Calculated properties

SnSi6C3Ge4 in Imm2 was studied in PET-OMAD-S (machine-learned potential), where its modulus of rigidity (Hill average) equals 19.97 GPa, its Young's modulus E in the Hill approximation equals 56.47 GPa, its Poisson's ratio (Voigt–Reuss–Hill average) equals 0.414, its empirically estimated Vickers hardness equals 3.015 GPa, its aggregate compressional wave velocity VP equals 5.572 km/s and its polycrystalline transverse sound velocity equals 2.135 km/s.

MgGa2Se3Te in C2 was studied in PET-OMat-S (machine-learned potential), where its modulus of rigidity (Hill average) equals 17.96 GPa, its Young's modulus E in the Hill approximation equals 45.06 GPa, its max. Γ phonon freq. (computed cell) equals 279.2 1/cm, its E − E(P1 order, 50% unlike pairs) equals 7.140 meV atom⁻¹, its Poisson's ratio (Voigt–Reuss–Hill average) equals 0.254 and its aggregate compressional wave velocity VP equals 3.498 km/s.

Within MACE-MPA-0 (machine-learned potential), Fe9Al2Pt in P-3m1 is found to have a modulus of rigidity (Hill average) of 47.18 GPa, a Young's modulus E in the Hill approximation of 128.3 GPa, an elastic modulus C11 of 264.2 GPa, an elastic modulus C12 of 113.5 GPa, an elastic modulus C13 of 80.87 GPa and an elastic modulus C33 of 297.2 GPa.

Within HSE06, La2CoPtC in P4/mmm (on the lattice of La2CoAuC) (remark: doubtful) is found to have a modulus of rigidity (Hill average) of 28.09 GPa, a Young's modulus E in the Hill approximation of 72.45 GPa, an elastic modulus C11 of 163.2 GPa, an elastic modulus C12 of 57.79 GPa, an elastic modulus C13 of 22.33 GPa and an elastic modulus C33 of 60.43 GPa.

CaSn2Te3 in Immm was studied in MACE-MPA-0 (machine-learned potential), where its modulus of rigidity (Hill average) equals 20.64 GPa, its Young's modulus E in the Hill approximation equals 52.18 GPa, its Poisson's ratio (Voigt–Reuss–Hill average) equals 0.264, its aggregate compressional wave velocity VP equals 3.421 km/s, its polycrystalline transverse sound velocity equals 1.937 km/s and its Debye characteristic temperature from elastic data equals 199.5 K.

Within MACE-MPA-0 (machine-learned potential), Mn5Os in Amm2 is found to have a modulus of rigidity (Hill average) of 84.69 GPa, a Young's modulus E in the Hill approximation of 222.8 GPa, a Poisson's ratio (Voigt–Reuss–Hill average) of 0.315, an aggregate compressional wave velocity VP of 5.323 km/s, a polycrystalline transverse sound velocity of 2.766 km/s and a Debye characteristic temperature from elastic data of 406.9 K.

K2ZrTaS6 in Fm-3m was studied in MACE-MPA-0 (machine-learned potential), where its modulus of rigidity (Hill average) equals 24.03 GPa, its Young's modulus E in the Hill approximation equals 63.24 GPa, its elastic modulus C11 equals 123.3 GPa, its elastic modulus C12 equals 24.15 GPa, its elastic modulus C44 equals 14.11 GPa and its Poisson's ratio (Voigt–Reuss–Hill average) equals 0.316.

Within GGA-PBEsol, MgHgZn2Se2S2 in Cm is found to have a modulus of rigidity (Hill average) of 20.90 GPa, a Young's modulus E in the Hill approximation of 56.16 GPa, a Poisson's ratio (Voigt–Reuss–Hill average) of 0.344, an aggregate compressional wave velocity VP of 4.108 km/s and a polycrystalline transverse sound velocity of 2.005 km/s.

Within MACE-MPA-0 (machine-learned potential), CeYLi4In2 in P4/mmm is found to have a modulus of rigidity (Hill average) of 33.87 GPa, a Young's modulus E in the Hill approximation of 82.03 GPa, an elastic modulus C11 of 94.83 GPa, an elastic modulus C12 of 19.22 GPa, an elastic modulus C13 of 28.31 GPa and an elastic modulus C33 of 84.08 GPa.

Co8NiAg in P3m1 was studied in SevenNet-0 (machine-learned potential), where its modulus of rigidity (Hill average) equals 59.59 GPa, its Young's modulus E in the Hill approximation equals 161.9 GPa, its elastic modulus C11 equals 326.0 GPa, its elastic modulus C12 equals 214.9 GPa, its elastic modulus C13 equals 93.50 GPa and its elastic modulus C33 equals 293.3 GPa.

Within GGA-PBEsol, Hg5STe4 in Imm2 is found to have a modulus of rigidity (Hill average) of 14.21 GPa, a Young's modulus E in the Hill approximation of 38.46 GPa, a Poisson's ratio (Voigt–Reuss–Hill average) of 0.354, an aggregate compressional wave velocity VP of 2.824 km/s, a polycrystalline transverse sound velocity of 1.343 km/s and a Debye characteristic temperature from elastic data of 140.8 K.

Within PET-OMat-S (machine-learned potential), LaCoGa6 in P4/mmm is found to have a modulus of rigidity (Hill average) of 40.59 GPa, a Young's modulus E in the Hill approximation of 103.8 GPa, an elastic modulus C11 of 125.7 GPa, an elastic modulus C12 of 52.78 GPa, an elastic modulus C13 of 52.45 GPa and an elastic modulus C33 of 136.3 GPa.

Within r²SCAN, TiRuRhAl in F-43m is found to have a modulus of rigidity (Hill average) of 133.8 GPa, a Young's modulus E in the Hill approximation of 335.4 GPa, an elastic modulus C11 of 422.3 GPa, an elastic modulus C12 of 129.3 GPa, an elastic modulus C44 of 125.9 GPa and a Poisson's ratio (Voigt–Reuss–Hill average) of 0.254.

Within vdW-DF, Sr2AgO2I in R-3m is found to have a modulus of rigidity (Hill average) of 18.07 GPa, a Young's modulus E in the Hill approximation of 47.67 GPa, an elastic modulus C11 of 73.58 GPa, an elastic modulus C12 of 32.98 GPa and an elastic modulus C13 of 25.67 GPa.

Within MACE-MPA-0 (machine-learned potential), NiAu2 in C2/m is found to have a modulus of rigidity (Hill average) of 34.29 GPa, a Young's modulus E in the Hill approximation of 95.30 GPa, a Poisson's ratio (Voigt–Reuss–Hill average) of 0.390, an aggregate compressional wave velocity VP of 3.449 km/s, a polycrystalline transverse sound velocity of 1.466 km/s and a Debye characteristic temperature from elastic data of 197.0 K.

Within PET-OMat-S (machine-learned potential), MnFe6Co in Pmm2 is found to have a modulus of rigidity (Hill average) of 85.83 GPa, a Young's modulus E in the Hill approximation of 215.1 GPa, a Poisson's ratio (Voigt–Reuss–Hill average) of 0.253, an aggregate compressional wave velocity VP of 5.629 km/s, a polycrystalline transverse sound velocity of 3.238 km/s and a Debye characteristic temperature from elastic data of 475.9 K.

Within PET-OMat-S (machine-learned potential), Co4NiCu3 in R-3m is found to have a modulus of rigidity (Hill average) of 74.93 GPa, a Young's modulus E in the Hill approximation of 197.2 GPa, an elastic modulus C11 of 309.2 GPa, an elastic modulus C12 of 129.6 GPa, an elastic modulus C13 of 100.2 GPa and an elastic modulus C33 of 331.6 GPa.

TiRuNi3Ga3 in Amm2 was studied in MACE-MPA-0 (machine-learned potential), where its modulus of rigidity (Hill average) equals 44.24 GPa, its Young's modulus E in the Hill approximation equals 121.9 GPa, its Poisson's ratio (Voigt–Reuss–Hill average) equals 0.378, its aggregate compressional wave velocity VP equals 5.146 km/s, its polycrystalline transverse sound velocity equals 2.282 km/s and its Debye characteristic temperature from elastic data equals 325.6 K.

Within r2SCAN+D3(BJ), Bi2Se2Te in R3m is found to have a modulus of rigidity (Hill average) of 20.24 GPa, a Young's modulus E in the Hill approximation of 50.36 GPa, a relative energy E_rel (reference: Pm structure) of -30.03 meV atom⁻¹ and a Poisson's ratio (Voigt–Reuss–Hill average) of 0.244.

In experiments on GaSb (cubic, F-43m), the Young's modulus is 76 GPa (298 K). In experiments on GaSb (zincblende, F-43m), the shear modulus is 35.4 GPa (isotropic polycrystal average). wurtzite GaSb in P63mc was studied in r²SCAN, where its modulus of rigidity (Hill average) equals 33.14 GPa, its Young's modulus E in the Hill approximation equals 82.49 GPa, its elastic modulus C11 equals 101.0 GPa, its elastic modulus C12 equals 36.98 GPa and its elastic modulus C13 equals 21.28 GPa.

LiTlTiF6 in P312 was studied in SevenNet-0 (machine-learned potential), where its modulus of rigidity (Hill average) equals 11.22 GPa, its Young's modulus E in the Hill approximation equals 29.23 GPa, its elastic modulus C11 equals 42.92 GPa, its elastic modulus C12 equals 18.54 GPa, its elastic modulus C13 equals 16.34 GPa and its elastic modulus C33 equals 35.89 GPa.

Li2S in Pnma was studied in PET-OMat-S (machine-learned potential), where its modulus of rigidity (Hill average) equals 18.36 GPa, its Young's modulus E in the Hill approximation equals 47.74 GPa, its relative energy E_rel (reference: Fm-3m structure) equals 54.20 meV atom⁻¹, its Poisson's ratio (Voigt–Reuss–Hill average) equals 0.300, its aggregate compressional wave velocity VP equals 6.040 km/s and its polycrystalline transverse sound velocity equals 3.229 km/s.

Sc4ZrFe5 in P4/mmm (at 6 GPa) was studied in PET-OMat-S (machine-learned potential), where its modulus of rigidity (Hill average) equals 50.30 GPa, its Young's modulus E in the Hill approximation equals 136.4 GPa, its elastic modulus C11 equals 241.1 GPa, its elastic modulus C12 equals 113.8 GPa, its elastic modulus C13 equals 116.1 GPa and its elastic modulus C33 equals 242.4 GPa.

HgCd2S2Se in P3m1 was studied in LDA, where its modulus of rigidity (Hill average) equals 16.59 GPa, its Young's modulus E in the Hill approximation equals 45.68 GPa, its elastic modulus C11 equals 88.96 GPa, its elastic modulus C12 equals 50.28 GPa, its elastic modulus C13 equals 45.06 GPa and its elastic modulus C33 equals 95.13 GPa.

In2Al4N3P3 in Cm was studied in MACE-MPA-0 (machine-learned potential), where its modulus of rigidity (Hill average) equals 35.19 GPa, its Young's modulus E in the Hill approximation equals 94.67 GPa, its Poisson's ratio (Voigt–Reuss–Hill average) equals 0.345, its aggregate compressional wave velocity VP equals 6.146 km/s, its polycrystalline transverse sound velocity equals 2.988 km/s and its Debye characteristic temperature from elastic data equals 391.9 K.

PdCo4 in C2/m was studied in SevenNet-l3i5 (machine-learned potential), where its modulus of rigidity (Hill average) equals 67.62 GPa, its Young's modulus E in the Hill approximation equals 178.6 GPa, its Poisson's ratio (Voigt–Reuss–Hill average) equals 0.321, its aggregate compressional wave velocity VP equals 5.207 km/s, its polycrystalline transverse sound velocity equals 2.675 km/s and its Debye characteristic temperature from elastic data equals 389.3 K.

Within HSE06, Ca3ZnO in Pm-3m (remark: doubtful) is found to have a modulus of rigidity (Hill average) of 37.04 GPa, a Young's modulus E in the Hill approximation of 88.55 GPa, an elastic modulus C11 of 83.19 GPa, an elastic modulus C12 of 31.08 GPa, a Poisson's ratio (Voigt–Reuss–Hill average) of 0.195 and an aggregate compressional wave velocity VP of 5.757 km/s.

Within MACE-MPA-0 (machine-learned potential), ScZrTaO6 in P42nm is found to have a modulus of rigidity (Hill average) of 89.67 GPa, a Young's modulus E in the Hill approximation of 232.8 GPa, an elastic modulus C11 of 244.0 GPa, an elastic modulus C12 of 168.3 GPa, an elastic modulus C13 of 129.6 GPa and an elastic modulus C33 of 411.3 GPa.

Within LDA, RbSrSb in P63/mmc (on the lattice of KSrSb) is found to have a modulus of rigidity (Hill average) of 24.17 GPa, a Young's modulus E in the Hill approximation of 59.37 GPa, an elastic modulus C11 of 73.62 GPa, an elastic modulus C12 of 28.08 GPa and an elastic modulus C13 of 18.01 GPa.

Within MACE-MPA-0 (machine-learned potential), VRu5 in Cmmm is found to have a modulus of rigidity (Hill average) of 143.7 GPa, a Young's modulus E in the Hill approximation of 369.0 GPa, a Poisson's ratio (Voigt–Reuss–Hill average) of 0.284, an aggregate compressional wave velocity VP of 6.569 km/s, a polycrystalline transverse sound velocity of 3.605 km/s and a Debye characteristic temperature from elastic data of 497.3 K.

CaPbTe2 in P4/mmm (on the lattice of CaSnTe2) was studied in PET-MAD-S 1.6 (machine-learned potential), where its modulus of rigidity (Hill average) equals 25.17 GPa, its Young's modulus E in the Hill approximation equals 64.29 GPa, its elastic modulus C11 equals 81.85 GPa, its elastic modulus C12 equals 50.62 GPa, its elastic modulus C13 equals 12.51 GPa and its elastic modulus C33 equals 117.4 GPa.

Within GFN1-xTB (tight binding), ordered WS0.5Se1.5 in P3m1 is found to have a modulus of rigidity (Hill average) of 40.09 GPa, a Young's modulus E in the Hill approximation of 97.30 GPa, an elastic modulus C11 of 189.5 GPa, an elastic modulus C12 of 26.57 GPa and an elastic modulus C13 of 12.27 GPa.